{"compound": "monoclinic HfO2(-111) hydroxylated to 2.3 bridged and 2.3 terminal OH groups/nm²", "system": "O atom (bonded to C, and to Hf of the surface) of intact adsorbed acetic acid, coverage 0.76 per nm²", "method": "PBEsol ΔSCF on r²SCAN+rVV10 geometries", "remark": "not checked against measurements; at best metastable, as a reacted form is lower", "core-level O 1s binding-energy shift (relative to O bonded to C in gaseous AcOH) [eV]": -0.80}
{"compound": "non-crystalline In–Ga–Zn oxide with [In]:[Ga]:[Zn] = 3:1:2", "system": "O atom (of a hydroxyl; neighbours Zn at 2.02 Å (which has 4 O), In at 2.13 Å (5 O), In at 2.38 Å (5 O); H at 0.970 Å; 0.97 Å from the defect) at interstitial H (charge +1; as a hydroxyl; nearest metals Zn at 2.5 Å, In at 2.5 Å, Zn at 2.7 Å, In at 2.8 Å and Ga at 3.5 Å)", "method": "LAK ΔSCF on r²SCAN geometries", "remark": "a learned potential made the glass; includes a lasting rearrangement of the glass; without the cell's charged background, about 0.2 eV higher per unit of positive charge", "core-level O 1s binding-energy shift (relative to its element's mean in the defect-free film) [eV]": 2.21}
{"compound": "Ga2O3 (amorphous)", "system": "O atom (neighbours Ga at 1.83 Å (which has 4 O), Ga at 1.93 Å (4 O), Ga at 2.02 Å (5 O); 2.38 Å from the defect) at an O vacancy (charge 0; the missing O was bonded to 4 Ga; nearest metals Ga at 1.4 Å, Ga at 2.0 Å, Ga at 2.1 Å, Ga at 2.2 Å and Ga at 3.4 Å)", "method": "HSE06 ΔSCF on r²SCAN geometries", "remark": "not checked against measurements; a learned potential made the glass", "core-level O 1s binding-energy shift (relative to its element's mean in the defect-free film) [eV]": 0.09}
{"compound": "HfO2/SiO2 on strained Si0.75Ge0.25(001) with the in-plane lattice constant of Si", "system": "O atom (bonded to 2 Si at 1.62 to 1.69 Å with an angle of 140°; 3.4 Å from the defect's centre; 1.0 Å into the amorphous SiO2 from the Si0.75Ge0.25/SiO2 interface at the channel's upper face) at a Si dangling bond (backed by two Si and one Ge) (charge -1; 0.1 Å into the Si0.75Ge0.25 from the Si0.75Ge0.25/SiO2 interface at the channel's upper face) in a stack", "method": "HSE06 ΔSCF", "remark": "atoms' shifts narrowly missed their lab check; one small model of the interface; the alloy is an ordered stand-in", "core-level O 1s binding-energy shift (relative to the same atom without the defect) [eV]": -0.54}
{"compound": "pristine ruthenium (0001) substrate", "system": "O atom (bonded to 2 H, and to Ru of the surface) of intact adsorbed H2O, coverage 0.99 per nm²", "method": "PBEsol ΔSCF on r²SCAN+rVV10 geometries", "remark": "not checked against measurements", "core-level O 1s binding-energy shift (relative to O bonded to 2 H in gaseous H2O, after adding the adsorbate-free surface's work function) [eV]": -1.62}
{"compound": "non-crystalline Al2O3 layer over a non-crystalline SiO2 underlayer", "system": "O atom (bonded to 1 Si at 1.65 Å and 2 Al at 1.89 to 1.93 Å; 0.8 Å into the amorphous SiO2 from the interface) in a stack", "method": "r²SCAN ΔSCF on HSE06 geometries", "remark": "atoms' shifts narrowly missed their lab check; one small model of the interface; includes this model's interface dipole", "core-level O 1s binding-energy shift (relative to the mean line inside the amorphous Al2O3) [eV]": 0.39}
{"compound": "InGaZnO4 in a low-density amorphous state at 4.75 g/cm³", "system": "O atom (neighbours Zn at 1.89 Å (which has 3 O), Ga at 1.92 Å (4 O), Ga at 2.13 Å (5 O), In at 2.22 Å (5 O); 1.81 Å from the defect) at an O vacancy (charge +2; the missing O was bonded to 1 In, 1 Ga and 2 Zn; nearest metals Zn at 2.0 Å, Ga at 2.1 Å, Zn at 2.1 Å, In at 2.9 Å and Zn at 3.1 Å)", "method": "r²SCAN ΔSCF", "remark": "not checked against measurements; a learned potential made the glass; without the cell's charged background, about 0.2 eV higher per unit of positive charge", "core-level O 1s binding-energy shift (relative to its element's mean in the defect-free film) [eV]": 0.83}
{"compound": "SiO2 on (110) silicon (model 2)", "system": "O atom (bonded to 1 Si at 1.53 Å; 0.0 Å from the defect's centre; 3.6 Å into the amorphous SiO2 from the interface) at an O dangling bond (backed by one Si) (charge -1; 3.6 Å into the amorphous SiO2 from the interface) in a stack", "method": "r²SCAN ΔSCF on HSE06 geometries", "remark": "atoms' shifts narrowly missed their lab check; one small model of the interface", "core-level O 1s binding-energy shift (relative to the same atom without the defect) [eV]": -5.09}